According to r2SCAN+rVV10, the reaction MoCl5 → MoCl4* + Cl* at a full inhibitor layer of hexanethiol (bound by HexSH + OH* → C6H13S* + H2O; 4.5 per nm²), less one molecule per cell, on amorphous Al2O3 with 7.2 OH per nm² (1.11 nm² cell) (remark: one patch of a glass that a learned potential made; the slab has a lower form) has a Bader charge of the reacting Al atom at the transition state of 2.54 e, a Bader charge of the reacting O atom at the transition state of -1.33 e, a Bader charge of the reacting Mo atom at the transition state of 2.17 e and a Bader charge of the reacting Cl atom at the transition state of -0.64 e. At the LC-ωPBE-D3(BJ)/SMD//B3LYP-D4 level, the aqueous cleavage of the Ti-N bond of Ti(NH2)3-NHTi(NH2)3 (a cluster model of a nitrogen-rich nitride of Ti) by F⁻ (3 additional explicit H₂O, etchant at 1 mol L⁻¹, path starting with binding of the new group at the metal center) (remark: this method missed its lab check; the change with temperature is unreliable; rough, as its top isn't a saddle; the metal has fewer neighbors than in many solids, so may react far more easily than its film; the metal may hold too few waters; ωB97M-V's barriers on metals are below measured ones; forms with a further bridge, which can be much lower, were left out) shows a log10 of the Eyring rate per bond in s⁻¹ (80 °C, 1 mol/L of etchant) of 7.0. According to TASK on r2SCAN geometries, Sn-doped 4H-SiC (P6₃mc, 3.0×10²¹ cm⁻³, 6.25% of C sites substituted) (periodic supercell, dopant charge state q = 0, h site next to 4 Si, undoped r2SCAN cell parameters, site point group 3m, SOC not included) (remark: not checked against measurements; another form is close in energy, and other methods may prefer it; the doped cell is a semimetal) has a band velocity relative to the undoped band's (corrected for the array's band folding, conduction band, at the level that one electron per dopant would reach) of 0.92, a spectral weight kept by the unfolded band (conduction band, at the level that one electron per dopant would reach) of 73 %, a share of the band on Sn (conduction band, at the level that one electron per dopant would reach) of 5.4 % and a share of the band on the replaced atom before doping (conduction band, at the level that one electron per dopant would reach) of 1.5 %. At the r2SCAN level, a Zn atom (bonded to 4 O; 3.29 Å from the defect) at interstitial H (charge +1; as a hydroxyl; nearest metals Zn at 2.4 Å, In at 2.6 Å, Zn at 2.6 Å, Zn at 2.8 Å and In at 2.9 Å) in low-density amorphous structure of InGaZnO$_{4}$ at 5.24 grams per cubic centimetre (remark: not checked against measurements; a learned potential made the glass; without the cell's charged background, about 0.2 eV higher per unit of positive charge; with the core hole its sign may differ) shows an initial-state Zn 1s binding-energy shift (relative to its element's mean in the defect-free film) of -0.03 eV and an initial-state Zn 1s binding-energy shift (relative to the same atom without the defect) of 0.22 eV. According to HSE06 on r2SCAN+rVV10 geometries, Pca2₁ HfO$_{2}$ with 3.12% Mg on cation sites, compensated by vacancies on 1.56% of O sites (coherent with the (001) plane of the polar phase at -3% biaxial strain, in its own most stable orientation, one SQS supercell (Hf$_{31}$MgO$_{63}$)) (remark: not checked against measurements) has an energy relative to the polar Pca21 film of -72.1 meV per formula unit. According to PBEsol, the band of the Si-N stretch of NH2 bonded to Hf and Si (mixed with the motion of the slab's own bonds; 4 modes per cell) at the reacting site after the step N-H* + Hf(OMe)4 → N-Hf(OMe)3* + MeOH on β-Si$_{3}$N$_{4}$(0001) with 6.0 NH$_{2}$/nm² and 6.0 NH/nm² (1.5 nm² surface cell) (remark: not checked against measurements; the product may have lower forms) has an infrared intensity (per cell, field normal to the surface) of 160 km/mol. At the a collision-limit estimate on CCSD(T)//PBE0-D3(BJ) level, the gas-phase reaction GeMe3(SiCl3) → GeMe3 + SiCl3 (remark: not checked against measurements) shows a log10 of an upper bound on the high-pressure rate constant in s⁻¹ (200 °C) of -16.9, a log10 of an upper bound on the high-pressure rate constant in s⁻¹ (300 °C) of -10.5 and a log10 of an upper bound on the high-pressure rate constant in s⁻¹ (400 °C) of -6.0. According to r2SCAN molecular dynamics, the recoil ejection of SiCl from the surface of (100)-oriented Si$_{0.5}$Ge$_{0.5}$ (2×1 surface reconstruction, termination of 1 Cl/dimer atom) (individual trajectory after a 7.69 eV surface-normal kick toward the vacuum on SiCl as a whole, linked to the slab by 3 Si–Ge bonds, its Si located 2.03 Å below the uppermost atom, 1.22 nm² cell at 0 K) has a greatest force pulling the SiCl back of 4.25 eV/Å, a rise of the SiCl at the greatest force of 1.07 Å, an angle of its flight from the normal (as the SiCl comes clear) of 15 degrees, a kinetic energy of its lateral motion (as the SiCl comes clear) of 0.06 eV, a kinetic energy of its rotation and vibration (as the SiCl comes clear) of 0.21 eV and a kinetic energy of the slab (as the SiCl comes clear) of 0.53 eV. At the RPBE//rev-vdW-DF2 level, the reaction CH2CCHCCH* → CH2CCH* + CHC* on Al-terminated RuAl(100) shows an activation barrier from the adsorbed reactant of 1.18 eV and an energy of the transition state relative to the gas-phase reactant of -0.60 eV. According to ωB97M-V//ωB97X-D3(BJ), dissociative electron ionisation of an isolated InF$_{3}$(C$_{2}$H$_{4}$) molecule giving neutral InF$_{2}$(C$_{2}$H$_{4}$), F⁺ and 2 outgoing electrons (remark: not checked against measurements) has a thermochemical threshold energy at 0 K of 22.11 eV. At the PBE0-D3(BJ)//ωB97X-D3(BJ) level, the gas-phase dissociative ionization e⁻ + CoCp(CO)(NH3) → Co(CO)(NH3)⁺ + Cp + 2 e⁻ (remark: not checked against measurements; a ground state's spin is unsure) shows a thermochemical threshold energy at 0 K of 8.64 eV. At the r2SCAN-D4/SMD//B3LYP-D4 with 12 explicit outer waters level, [Cr(C$_{6}$H$_{5}$N$_{3}$)(H$_{2}$O)$_{5}$]3+ = [Cr(C$_{6}$H$_{5}$N$_{3}$)(OH)(H$_{2}$O)$_{4}$]2+ + H+ (aqueous) (ligand, in any protonation state: benzotriazole) (remark: the same calculation in ωB97M-V/SMD missed its lab check; the method's mean absolute error on like measurements is 2.6 log units) shows a pKa at 25 °C of 1.2. At the r2SCAN with semicore states level, an In atom (bonded to 5 O at 2.04 to 2.28 Å) in amorphous indium-zinc oxide (1:1 In:Zn) (pristine, quenched model 3) (remark: such values missed their lab check, which had only other elements; a learned potential made the glass) shows a quadrupole coupling C_Q of ¹¹⁵In of -403 MHz. According to PBEsol, an interstitial iron atom in silicon (charge-neutral, N↑ − N↓ = 2) (remark: from a small supercell, whose images affect the defect strongly) has an on-site force constant of Fe (in any direction) of 5.1 eV/Å². At the r2SCAN+rVV10 level, tetragonal (P42/nmc) HfO2 with V on 12.5% of the cation sites and N on 6.25% of the anion sites (stress-free, one quasi-random Hf28V4O60N4 cell) (remark: the tetragonal cell is distorted, and is tetragonal only on average) shows an effective coordination number of V of 4.1, a mean bond length of V of 1.803 Å, an effective coordination number of Hf of 6.3, a mean bond length of Hf of 2.120 Å, an effective coordination number of O of 3.1 and a mean bond length of O of 2.085 Å. At the r2SCAN-D4//ωB97X-D3(BJ) level, gaseous As(OEt)3 (name: triethoxyarsine) (remark: not checked against measurements) shows a vertical ionization energy of 8.87 eV and an adiabatic ionization energy of 8.38 eV. At the ωB97M-V/C-PCM//B3LYP-D4 level, Ge-O bond cleavage in GeH$_{3}$-OH by HF in aqueous solution (explicit solvation by 3 further H2O, 1 mol dm⁻³ etchant, by an associative mechanism) (remark: this method missed its lab check; no saddle was found, so a constrained structure stands in for it) shows a Gibbs energy of the third transition state relative to the separated reactants (Ge-O breaks, 25 °C) of 14.4 kJ/mol. At the ωB97M-V//ωB97X-D3(BJ) level, the gas-phase dissociative ionization e⁻ + InMe2(AsH3) → InMe2⁺ + AsH3 + 2 e⁻ (remark: not checked against measurements) shows a thermochemical threshold energy at 0 K of 5.97 eV. According to r2SCAN ΔSCF on HSE06+D3(BJ) geometries, an Al atom (bonded to 5 O at 1.81 to 2.12 Å; 3.0 Å into the amorphous Al2O3 from the interface) in a stack of amorphous-Al$_{2}$O$_{3}$/SnO(001) stack (remark: atoms' shifts narrowly missed their lab check; one small model of the interface; the frozen core made Al's shifts 12% off in test molecules) has a core-level Al 2p binding-energy shift (relative to the mean line inside the amorphous Al2O3) of -0.03 eV. According to r2SCAN-D4//ωB97X-D3(BJ), the gas-phase ligand exchange ZrF4 + Al(CH3)2Cl → ZrClF3 + Al(CH3)2F (remark: not checked against measurements) has a reaction enthalpy at 298 K of -0.3 kJ/mol. According to r2SCAN, polar orthorhombic (Pca21) Hf0.5Zr0.5O2 with La on 6.25% of the cation sites, Al on 6.25% of the cation sites and compensating vacancies on 3.12% of the O sites (stress-free, one quasi-random Hf14Zr14La2Al2O62 cell, single domain, axis 1 the long one and 3 along the polarization as counted from fluorite) (remark: not checked against measurements; the polar phase is strongly distorted) has an elastic constant C44 of 59 GPa, an elastic constant C55 of 43 GPa and an elastic constant C66 of 69 GPa. At the PBEsol level, wurtzite GaN co-doped with Zn (4.17% of cation sites) and Si (4.17% of cation sites) (σ = 0, single SQS configuration, Ga$_{44}$Zn$_{2}$Si$_{2}$N$_{48}$) (remark: the same calculation in r2SCAN+rVV10 missed its lab check) shows an optical permittivity perpendicular to c of 5.82 and an optical permittivity along c of 6.01. At the ωB97M-V//r2SCAN+rVV10 level, SiH4 adsorbed on amorphous SiO2 with 4.1 OH per nm² (coverage 0.69 per nm², intact) (remark: the same calculation in r2SCAN+rVV10 missed its lab check; one small patch, and a learned potential made the glass; the surface is metastable, as it has a lower form) shows an adsorption energy (negative if bound) of -0.37 eV. At the HSE06 (relaxed in HSE06) level, F on O's site in amorphous In-Ga-Zn oxide (In:Ga:Zn = 2:1:2) (at an O site originally bonded to Zn at 2.03 Å, Zn at 2.08 Å, In at 2.11 Å, In at 2.25 Å, Fermi level at the conduction band minimum, against ½F2 and ½O2) (remark: a learned potential made the glass; not checked against measurements; one site in one model; the glass itself moved as HSE06 relaxed it) shows a formation energy (charge -1) of 0.09 eV. According to r2SCAN, a pair made of an interstitial fluorine atom and an interstitial hydrogen atom in gallium nitride (charge 0, atom: Ga with 3 N at 1.91 to 1.93 Å and 1 F at 1.94 Å, 1.9 Å from the defect) has a Bader charge of Ga (ground state) of 1.64 e and a change in the Bader charge of Ga (from the perfect crystal) of 0.03 e. At the RPBE + defect scattering theory level, Cr on Cu's site in CuAl2 in I4/mcm (remark: not checked against measurements; it's magnetic in only some functionals) shows a residual resistivity in the dilute limit (averaged over directions) of 9.11 μΩ cm per at.%. According to rev-vdW-DF2, *CH$_{3}$CH(CH$_{2}$)NC(CH$_{3}$)O + *O → *CH$_{3}$CH(CH)NC(CH$_{3}$)O + *OH on Co(0001) (remark: not checked against measurements) has a reaction energy (each species adsorbed separately) of 0.19 eV. According to PBEsol (partly with r2SCAN force constants) + T-matrix, chromium incorporated on the boron sublattice in c-boron arsenide (charge-neutral, N↑ − N↓ = 3) (remark: not checked against measurements; leaves out scattering by the defect's spin or reorientation; from a small supercell, whose images affect the defect strongly; rough, as an atom is too loosely held to be harmonic) has a resonant phonon-scattering frequency of 0.94 THz. According to r2SCAN-D4//ωB97X-D3(BJ), the gas-phase dissociation CuCp(C2Me2) → Cu(C2Me2) + Cp (C2Me2: 2-butyne) (remark: not checked against measurements) has a bond dissociation energy at 0 K of 3.63 eV. According to transition-state theory on RPBE with r2SCAN+rVV10's prefactor, the Al monomer at an A step (square microfacet) on Cu(111) (remark: the same calculation in r2SCAN+rVV10 missed its lab check on barriers; only a scale, as the barrier is under 3 kT) has a rate per path of hopping on the terrace (25 °C) of 6.5e+11 s⁻¹, a rate per path of hopping on the terrace (100 °C) of 8.7e+11 s⁻¹, a rate per path of hopping on the terrace (250 °C) of 1.2e+12 s⁻¹ and a rate per path of hopping on the terrace (400 °C) of 1.4e+12 s⁻¹. According to HSE06, a Ge atom (bonded to 4 Si at 2.38 to 2.40 Å; 8.5 Å into the Si0.75Ge0.25 from the interface) in a stack of SiO2 on Si0.75Ge0.25(110) strained to Si (remark: one small model of the interface) has an intrinsic-atomic-orbital (IAO) charge of Ge (ground state) of -0.09 e. At the PBEsol level, polar orthorhombic (space group No. 29) HfO$_{2}$ co-substituted with Al (3.12% of cation sites) and Sc (3.12% of cation sites) plus compensating O-site vacancies (1.56% of O sites) (no applied stress, Hf$_{30}$AlScO$_{63}$ quasirandom supercell (one configuration), homogeneous reversal via polar-spacer layer interchange) (remark: not checked against measurements) shows an energy of the reversed state relative to the start, with the dopants left in place of 10.4 meV per formula unit and a spontaneous polarization (half the charge switched along c) of 50.5 μC/cm².